Calculated properties

1. Ti2Ni5Cu [I4/mmm]: r²SCAN R(450 nm) 66 %, R(550 nm) 66 %, R(633 nm) 66 %, R(650 nm) 66 %